{"formula": "PdNi4Ag", "sg": "F-43m", "xc": "EAM (force field)", "minimum optical phonon frequency ω_min at the Γ point (imaginary modes negative) [cm-1]": 72.61}
{"formula": "Nb3CAs", "sg": "Cmcm", "xc": "PBEsol", "minimum optical phonon frequency ω_min at the Γ point (imaginary modes negative) [cm-1]": 78.26}
{"formula": "C2Ge2Si3", "sg": "R3m", "xc": "PET-OMat-S (machine-learned potential)", "minimum optical phonon frequency ω_min at the Γ point (imaginary modes negative) [cm-1]": 55.47}
{"formula": "Ag2Ca2SSe4Zr", "sg": "Cm", "xc": "SevenNet-0 (machine-learned potential)", "minimum optical phonon frequency ω_min at the Γ point (imaginary modes negative) [cm-1]": 22.80}
{"formula": "Fe8PdPt", "sg": "Cmmm", "xc": "PET-OMat-S (machine-learned potential)", "minimum optical phonon frequency ω_min at the Γ point (imaginary modes negative) [cm-1]": -31.22}
{"formula": "Co2Ta", "sg": "Fd-3m", "xc": "LDA", "remark": "doubtful", "minimum optical phonon frequency ω_min at the Γ point (imaginary modes negative) [cm-1]": -80.22}
{"formula": "Ti2Ir6B", "sg": "Fm-3m", "xc": "PET-OMat-S (machine-learned potential)", "minimum optical phonon frequency ω_min at the Γ point (imaginary modes negative) [cm-1]": 82.64}
{"formula": "CaNaP", "sg": "F-43m", "xc": "PBEsol", "minimum optical phonon frequency ω_min at the Γ point (imaginary modes negative) [cm-1]": 202.8, "mean electronic dielectric constant ε∞": 6.080, "optical absorption threshold at 10 per micron [eV]": 2.161, "reflectance R at λ = 589 nm [%]": 30.39, "optical constant n at 589 nm": 3.415, "imaginary refractive index (589 nm)": 0.363}
{"formula": "CuNiPd4Sn2", "sg": "Pmmm", "case": "applied [010]–[001] shear of +3%", "xc": "PBEsol", "minimum optical phonon frequency ω_min at the Γ point (imaginary modes negative) [cm-1]": 90.36}
{"formula": "MgFe6As4", "sg": "P-6m2", "xc": "PET-OMat-S (machine-learned potential)", "minimum optical phonon frequency ω_min at the Γ point (imaginary modes negative) [cm-1]": 112.5}
{"formula": "MnO2Pd", "sg": "R-3m", "xc": "PET-OMat-S (machine-learned potential)", "minimum optical phonon frequency ω_min at the Γ point (imaginary modes negative) [cm-1]": -203.4}
{"formula": "MoNbTi6", "sg": "P4/mmm", "xc": "SevenNet-l3i5 (machine-learned potential)", "minimum optical phonon frequency ω_min at the Γ point (imaginary modes negative) [cm-1]": 85.21}
{"formula": "HgIrSe4", "sg": "P2/m", "xc": "SevenNet-0 (machine-learned potential)", "minimum optical phonon frequency ω_min at the Γ point (imaginary modes negative) [cm-1]": 34.46}
{"formula": "FeMn3Ni3", "sg": "R3m", "xc": "PET-OMat-S (machine-learned potential)", "minimum optical phonon frequency ω_min at the Γ point (imaginary modes negative) [cm-1]": 67.61}
{"formula": "FeNi7", "sg": "P-6m2", "xc": "LDA", "minimum optical phonon frequency ω_min at the Γ point (imaginary modes negative) [cm-1]": 137.9}
{"formula": "GeIn3Pt4", "sg": "I4/mmm", "xc": "PBEsol", "minimum optical phonon frequency ω_min at the Γ point (imaginary modes negative) [cm-1]": 28.16}
{"formula": "CuNiPdSn", "sg": "Pmmm", "case": "applied [001]–[010] shear of +1.2%", "xc": "MACE-MPA-0 (machine-learned potential)", "minimum optical phonon frequency ω_min at the Γ point (imaginary modes negative) [cm-1]": 99.48}
{"formula": "LiAlW2O8", "sg": "P-3m1", "xc": "MACE-MPA-0 (machine-learned potential)", "minimum optical phonon frequency ω_min at the Γ point (imaginary modes negative) [cm-1]": -163.9}
{"formula": "AgCuS", "sg": "Cmcm", "case": "-3% equibiaxial strain in (001), other strain components zero", "xc": "PBEsol", "minimum optical phonon frequency ω_min at the Γ point (imaginary modes negative) [cm-1]": 29.60}
{"formula": "AuCo4Ta", "sg": "F-43m", "xc": "EAM (force field)", "minimum optical phonon frequency ω_min at the Γ point (imaginary modes negative) [cm-1]": 42.62}
{"formula": "Ir2PtZr", "sg": "P4/mmm", "xc": "PBEsol", "minimum optical phonon frequency ω_min at the Γ point (imaginary modes negative) [cm-1]": 132.4}
{"formula": "NbNi2Si3", "sg": "R3m", "xc": "PET-OMat-S (machine-learned potential)", "minimum optical phonon frequency ω_min at the Γ point (imaginary modes negative) [cm-1]": 109.8}
{"formula": "BCaF5", "sg": "Pmn2_1", "xc": "SevenNet-0 (machine-learned potential)", "minimum optical phonon frequency ω_min at the Γ point (imaginary modes negative) [cm-1]": -97.61}
{"formula": "Al6Co8GeIn", "sg": "Fmmm", "xc": "MACE-MPA-0 (machine-learned potential)", "minimum optical phonon frequency ω_min at the Γ point (imaginary modes negative) [cm-1]": 99.44}
{"formula": "Al4Fe5Si", "sg": "P4/mmm", "xc": "PBEsol", "minimum optical phonon frequency ω_min at the Γ point (imaginary modes negative) [cm-1]": 114.1}
{"formula": "FeHfSb", "sg": "P6_3mc", "xc": "SevenNet-0 (machine-learned potential)", "minimum optical phonon frequency ω_min at the Γ point (imaginary modes negative) [cm-1]": 74.67}
{"formula": "CdPb2S3", "sg": "I4/mmm", "xc": "SevenNet-0 (machine-learned potential)", "minimum optical phonon frequency ω_min at the Γ point (imaginary modes negative) [cm-1]": -52.93}
{"formula": "FLiPbSe", "sg": "P4/nmm", "xc": "WC", "minimum optical phonon frequency ω_min at the Γ point (imaginary modes negative) [cm-1]": 39.32}
{"formula": "Cs2GeMgS4", "sg": "I-42m", "xc": "PET-MAD-S 1.6 (machine-learned potential)", "minimum optical phonon frequency ω_min at the Γ point (imaginary modes negative) [cm-1]": 37.07}
{"formula": "Zr3SiAs", "sg": "Cmcm", "xc": "PET-OMat-S (machine-learned potential)", "minimum optical phonon frequency ω_min at the Γ point (imaginary modes negative) [cm-1]": 75.50}
{"formula": "Cl5Sb", "sg": "P2_1/c", "case": "at a pressure of 1 GPa", "xc": "rVV10", "minimum optical phonon frequency ω_min at the Γ point (imaginary modes negative) [cm-1]": 26.11}
{"formula": "Cs2Na2NiPdSe4", "sg": "Pmm2", "xc": "PBEsol", "minimum optical phonon frequency ω_min at the Γ point (imaginary modes negative) [cm-1]": -44.61}